Calculated properties

| Compound | Symmetry | Method | Result | experiment |
|---|---|---|---|---|
| Ti<sub>4</sub>MoGa<sub>3</sub> | I4/mmm | r2SCAN | absorption of a small sphere in water (400 to 700 nm) 9.3 μm²/μm³; absorption of a small sphere in water (700 to 1350 nm) 3.2 μm²/μm³ | - |
| Ti<sub>5</sub>VC<sub>5</sub> | C2/m | r2SCAN | states at the Fermi level per eV per atom of its element (Ti 3d) 0.57; states at the Fermi level per eV per atom of its element (V 3d) 0.49; states at the Fermi level per eV per atom of its element (C 2p) 0.11 | - |
| La2SeSF2 | P4mm | HSE06 | calculated least direct gap 2.18 eV; calculated band gap with spin-orbit coupling 2.05 eV; calculated least direct gap with spin-orbit coupling 2.05 eV | - |
| Hf<sub>6</sub>MnGe<sub>2</sub> | P-62m | r2SCAN | states at the Fermi level 0.53 per eV per atom | - |
| ordered ZnSnSb<sub>1.5</sub>As<sub>0.5</sub> | C2 | r2SCAN+rVV10 | volume 29.4 Å³/atom | - |
| CaHfPd<sub>6</sub> | P4/mmm | r2SCAN | states at the Fermi level 0.41 per eV per atom | - |
| NiAuSe<sub>2</sub> | R-3m | r2SCAN | wavelength (dip in reflectance) 440 nm; reflectance (dip in reflectance) 31 % | - |
| Ba<sub>2</sub>AuZn<sub>4</sub>Ga<sub>3</sub> | P-4m2 | r2SCAN | width of hyperbolic range 0.00 eV; mean interband ε2 from 800 to 2500 nm 37 | - |
| CsHgMoCl<sub>6</sub> | P312 | r2SCAN+U+rVV10 | Curie Weiss temperature -34 K | - |
| Zn2(O2)F4 | C2/m | HSE06 | sizes of the largest moments within atomic spheres (O) 0.56 μB | - |
| La<sub>4</sub>SbNSe<sub>2</sub> | Cmcm | r2SCAN+rVV10 | absorption of a small sphere in water (400 to 700 nm) 11 μm²/μm³; absorption of a small sphere in water (700 to 1350 nm) 12 μm²/μm³ | - |
| YAu6In | C2/m | r2SCAN | elastic constant (C44) 21.6 GPa; elastic constant (C55) 17.5 GPa; elastic constant (C66) 18.8 GPa; elastic constant (C15) -13.7 GPa; elastic constant (C25) 3.1 GPa; elastic constant (C35) 11.5 GPa | - |
| Cs<sub>3</sub>MoBr<sub>6</sub> | P2<sub>1</sub>/c | r2SCAN+U+rVV10 | nearest neighbours (Mo–Br) 2.62 Å; nearest neighbours (Cs–Br) 3.41 Å | - |
| SrScGa<sub>2</sub> | P4/mmm | r2SCAN | volume 23.3 Å³/atom | - |
| C<sub>20</sub>H<sub>36</sub>Cl<sub>2</sub>CuN<sub>12</sub>O<sub>8</sub> | P-1 | r2SCAN+rVV10 | volume 8.9 Å³/atom | - |
| C<sub>17</sub>H<sub>19</sub>ClN<sub>2</sub>O | P-1 | r2SCAN+rVV10 | mean electron mass 11.00 m_e | - |
| Rb<sub>2</sub>LiTiCl<sub>6</sub> | C2/m | r2SCAN+U+rVV10 | Neel temperature 0.81 K; mean field temperature 1.2 K; Curie Weiss temperature -1.5 K; magnon bandwidth 0.72 meV; fastest magnon speed 0.52 km/s; slowest magnon speed 0.15 km/s | - |
| Pt2AgGa | P4/mmm | r2SCAN | energy of formation -0.43 eV/atom | - |
| SrCrAmO<sub>4</sub> | I4mm | r2SCAN+U | field gradient Vzz (Sr) -5.29 ×10²¹ V/m²; field gradient's asymmetry (Sr) 0.10; quadrupole coupling size (Sr) 39.0 MHz; highest NQR line (Sr) 6.50 MHz; field gradient Vzz (Cr) 3.63 ×10²¹ V/m²; field gradient's asymmetry (Cr) 0.26 | - |
| RhPt<sub>6</sub>Sn | P4/mmm | r2SCAN | resistivity times mean free path along worst axis 18.8 ×10⁻¹⁶ Ω m² | - |
| CsInI4 | P21/c, no. 14 | r2SCAN+rVV10 | bulk over shear modulus 2.33; longitudinal sound speed 1.89 km/s; transverse sound speed 0.99 km/s; mean sound speed 1.10 km/s; Debye temperature 92 K; minimum lattice thermal conductivity 0.17 W/(m K) | - |
| ordered Mg<sub>0.5</sub>Zn<sub>0.5</sub>Br<sub>2</sub> | C2/m | r2SCAN+rVV10 | hole density of states mass 6.7 m_e; effective density of valence states at 300 K 4.4e+20 per cm³; distance to the next valence band 0.00 eV | - |
| BaIr<sub>3</sub>Ga<sub>2</sub> | P6/mmm | r2SCAN | elastic constant (C11) 245 GPa; elastic constant (C12) 80.4 GPa; elastic constant (C13) 122 GPa; elastic constant (C33) 271 GPa; elastic constant (C44) 78.7 GPa | - |
| CoSI | C2/m | r2SCAN+rVV10 | volume 21.8 Å³/atom | - |
| V<sub>6</sub>Ni<sub>7</sub> | R-3m | r2SCAN | mean Bader basin volume (V) 11.1 Å³; mean Bader basin volume (Ni) 12.4 Å³ | - |
| SrPt4Bi12 | Im-3 | r2SCAN+rVV10 | states at the Fermi level per eV per atom of its element (Sr 4d) 0.32; states at the Fermi level per eV per atom of its element (Pt 5d) 0.37; states at the Fermi level per eV per atom of its element (Bi 6s) 0.077; states at the Fermi level per eV per atom of its element (Bi 6p) 0.45 | - |
| SrCaCuSe<sub>3</sub> | Cmcm | r2SCAN+rVV10 | mean Bader charge (Sr) 1.52 e; mean Bader charge (Ca) 1.47 e; mean Bader charge (Cu) 0.37 e; mean Bader charge (Se) -1.12 e | - |
| K<sub>2</sub>LaCeTe<sub>4</sub> | P2/m | HSE06 | calculated band gap 2.21 eV | - |
| Na<sub>5</sub>PuO<sub>5</sub> | C2/m | r2SCAN | electron density of states mass 23 m_e; effective density of conduction states at 300 K 2.7e+21 per cm³; distance to the next conduction band of its spin 0.43 eV; hole mass 36 m_e; hole density of states mass 19 m_e; effective density of valence states at 300 K 2.1e+21 per cm³ | - |
| La<sub>3</sub>Pd<sub>5</sub> | P-62m | r2SCAN | interband ε2 (3 eV) 13; interband ε2 (5 eV) 8.8 | - |
| Sc<sub>3</sub>Mn<sub>2</sub>RuGe<sub>3</sub> | Amm2 | r2SCAN | mean Bader charge (Sc) 1.55 e; mean Bader charge (Mn) 0.27 e; mean Bader charge (Ru) -0.99 e; mean Bader charge (Ge) -1.40 e | - |
| gallium monotelluride (GaTe) | C2/m | r2SCAN with spin–orbit coupling | r2SCAN gap with the coupling 0.13 eV | GaTe (layered, C2/m): band gap = 1.8 eV (0 K) |